Calculated properties

When θ-CuAl2 (211) twin boundary with Ta replacing Cu (1.36 solute atoms/nm²) is calculated with DFT-r2SCAN (remark: not checked against measurements; may include another fault beside the boundary; a lower, rearranged form isn't counted), the segregation energy at the most favorable site relative to the corresponding bulk CuAl2 site, negative if segregating is -0.89 eV.